DFT results

When a Ti atom (bonded to 1 O at 2.03 Å, 1 H at 2.06 Å, 1 C at 2.13 Å and 3 Al at 2.71 to 3.05 Å; bonded to the added H; in the electrode's outer plane) at interstitial H (1.8 Å into the monoclinic HfO2(001) from the electrode's outer plane) in a stack of Ti3AlC(001)/monoclinic HfO2(001)/Ti3AlC(001) is calculated with r2SCAN ΔSCF (remark: atoms' shifts narrowly missed their lab check; one small model of the interface; the stack's own moments are left out), the core-level Ti 2p binding-energy shift (relative to the same atom without the defect) is 0.03 eV.
When interstitial Na at the Si core of the vacancy-type Frank partial dislocation in carborundum (SiC) [No. 186] (4H polytype, b = 1/4[0001], line direction ⟨11-20⟩, fault plane (0001), lowest-energy core found, one defect every 12.3 Å along the line) is calculated with dielectric-dependent r2SCAN hybrid on r2SCAN geometries (remark: the same calculation in r2SCAN missed its lab check in Si), the binding energy to the dislocation (positive if they attract, charge +1) is 3.73 eV.
We ran TASK on r2SCAN geometries on InN:S (P6₃mc) with [S] = 4.5×10²⁰ cm⁻³ (1.39% of N sites) (periodic dopants in charge state q = 0, undoped lattice parameters from r2SCAN, w/o SOC) (remark: not checked against measurements) and found that its Fermi level above the conduction band edge is 1.167 eV.
When an O atom (bonded to 1 In and 2 Ga; 3.78 Å from the defect) at an O vacancy holding one H (charge +1; as H on metal; the missing O was bonded to 2 In and 2 Ga; nearest metals Ga at 1.9 Å, Ga at 2.4 Å, In at 2.4 Å, In at 2.8 Å and In at 3.4 Å) in amorphous 2:3:1 indium-gallium-zinc oxide is calculated with HSE06 on r2SCAN geometries (remark: such values missed their lab check; a learned potential made the glass), the quadrupole coupling C_Q of ¹⁷O is 5.93 MHz.
We ran harmonic transition-state theory on rev-vdW-DF2 on the reaction MoH2(EtCp)2* → MoH2(cyclo[C(CH2CH2)CHCHCHCH])(EtCp)* + H* on Mo(110) precovered with 9.1 CO per nm² (supercell area of 1.75 nm²) (remark: this method missed its lab check on clean surfaces' barriers; the barrier may be far too high, as the path may not begin at the reactant's lowest pose; may be too fast, as any rise to the separated fragments isn't counted) and found that its log10 of the reaction probability per collision from the gas (300 °C, if the layer doesn't block it) is -1.2.
When the reaction Zr(CH3)Cp2* → ZrCp2* + CH3* on Al-terminated D023-ZrAl3(110) is calculated with RPBE//rev-vdW-DF2, the activation barrier from the adsorbed reactant is 0.44 eV.
When the dissociation step *Ti(CH2)Cl3 → *TiCl3 + *CH2 on the (0001) facet of Ti5Si3 terminated by both Si and Ti is calculated with r2SCAN+rVV10//rev-vdW-DF2 (remark: the same calculation in rev-vdW-DF2 missed its lab check; run without spin, with rev-vdW-DF2's change with spin added; the program warned about an electronic state), the activation barrier from the adsorbed reactant is 0.16 eV.
When a self-standing CeO2(100) film of 4 cationic layers derived from the bulk Fm-3m fluorite structure (clean surface) is calculated with r2SCAN+rVV10 (remark: not checked against measurements), the mean bond length in cation layer 1 (counted from the surface, mean of both faces) is 2.239 Å and the mean bond length in cation layer 2 (counted from the surface, mean of both faces) is 2.327 Å.
We ran HSE06 on r2SCAN geometries on a Ga atom (neighbours O at 1.83, 1.84 and 1.85 Å; H at 1.66 Å; nearest metal Ga at 3.05 Å; 1.66 Å from the defect) at an O vacancy holding one H (charge 0; as H on metal; the missing O was bonded to 3 Ga; nearest metals Ga at 1.6 Å, Ga at 2.0 Å, Ga at 2.1 Å, Zn at 3.2 Å and Zn at 3.3 Å) in amorphous Ga-Zn-O with Ga:Zn = 1:1 (remark: a learned potential made the glass; it may ionize in a larger cell; this form is never the stable one in HSE06) and found that its net s spin on the atom (in its PAW sphere) is 0.032 electrons, its net p spin on the atom (in its PAW sphere) is 0.051 electrons and its net d spin on the atom (in its PAW sphere) is 0.012 electrons.
We ran PBEsol on randomly distributed Ni_Ti substitutional defects in titanium disilicide (TiSi2) [No. 70] (9% of Ti sites, equivalent to 2.9 per 100 total lattice sites) and found that its shortest distance from Ni to the nearest Ni is 3.32 Å, its shortest distance from Ni to the nearest Ti is 3.01 Å, its shortest distance from Ni to the nearest Si is 2.37 Å, its shortest distance from Ti to the nearest Ti is 3.09 Å, its shortest distance from Ti to the nearest Si is 2.48 Å and its shortest distance from Si to the nearest Si is 2.44 Å.
When the aqueous cleavage of the Si-O bond of Si(OH)3-OAs(OH)2 (a cluster model of arsenic-doped oxide) by H2PO4⁻ (3 further explicit waters, etchant at 1 mol/L, associative path) is calculated with ωB97M-V/SMD//B3LYP-D4 (remark: this method missed its lab check), the electronic energy of the reactant complex relative to the separated reactants is -61.3 kJ/mol, the electronic energy of the first transition state relative to the separated reactants (Si-O forms) is -29.5 kJ/mol, the electronic energy of the intermediate relative to the separated reactants (adduct) is -36.4 kJ/mol, the electronic energy of the second transition state relative to the separated reactants (Si-O breaks and H transfer) is -2.5 kJ/mol and the electronic energy of the product complex relative to the separated reactants is -64.9 kJ/mol.
When an orthorhombic (Pca2_1) HfO2(001) ferroelectric capacitor with O-terminated RuO2(100) electrodes at zero bias (8 cation planes thick, rutile RuO2 strained to fit the film, abrupt single-domain model, polarization counted from cubic fluorite, polarized from bottom to top, with one O moved from the film's outermost layer into the electrode at the bottom interface, one per 79 Å², neutral cell) is calculated with r2SCAN+rVV10 (remark: not checked against measurements; an electrode reconstructed), the distance from the emptied site to the nearest Ru (after relaxation) is 2.13 Å, the distance from the emptied site to the nearest O (after relaxation) is 2.03 Å, the distance from the emptied site to the nearest Hf (after relaxation) is 2.18 Å, the distance from the moved O to the nearest Ru (after relaxation) is 1.89 Å and the distance from the moved O to the nearest O (after relaxation) is 2.12 Å.
When an orthorhombic (Pca2_1) HfO2(001) ferroelectric capacitor with Ta-terminated TaC(111) electrodes at zero bias (d = 8 cation planes, B1-phase TaC strained to be commensurate with the film, one domain, abrupt junctions, P referred to the cubic fluorite parent phase) is calculated with PBEsol on r2SCAN+rVV10 geometries (remark: the same calculation in r2SCAN+rVV10 missed its lab check; includes any change in the interface's bonding), the change in the electron barrier on polarization switching (pointing away from the electrode minus toward it) is -0.77 eV.
When the reaction Hf(CF3COO)3* + Cl* + CF3COOH(g) → Hf(CF3COO)4* + HCl(g) at a top Hf atom (originally bonded to 4 O and 3 Cl) on chlorinated m-HfO2(-111) with 9.2 Cl/nm² (1.31 nm² supercell) is calculated with RPBE//r2SCAN+rVV10 (remark: not checked against measurements; includes the strain of a crowded layer; may include a rearrangement of the surface), the reaction energy of the ligand's uptake is 0.36 eV.
When Sb on Zn's site in wurtzite ZnO [P63mc] (net spin 0 μB at charge +3 and 1 μB at charge +2, in a metastable form at charge +2) is calculated with DD-r2SCAN (remark: one charge is never the lowest (negative U); from an extrapolated curve; such barriers missed their lab check, and real ones can be far lower), the classical capture barrier from the configuration-coordinate curves (electron capture at charge +3) is 0.03 eV, the Marcus capture barrier (electron capture at charge +3) is 0.00 eV and the Marcus capture barrier (hole capture at charge +2) is 0.50 eV.
When the reaction B-O-H* + GaMe3 → B-O-GaMe2* + CH4 (next cycle's ligand exchange; following O-H* + BCl3 → O-BCl2* + HCl and then O-BCl2* + H2O → O-BCl(OH)* + HCl and then O-BCl(OH)* + H2O → O-B(OH)2* + HCl; the grafted B is bonded to one O of the surface) on α-cristobalite SiO2(101) with a single-silanol density of 4.9 nm⁻² (cell area 1.63 nm²) is calculated with transition-state theory on HSE06-D3(BJ)//r2SCAN+rVV10 with a ωB97M-V cluster correction (remark: r2SCAN+rVV10 missed its lab check on barriers), the log10 of the rate constant of crossing the barrier in s⁻¹ (from the adsorbed state, 300 °C) is 3.6 and the log10 of the rate constant of crossing the barrier in s⁻¹ (from the adsorbed state, 400 °C) is 5.0.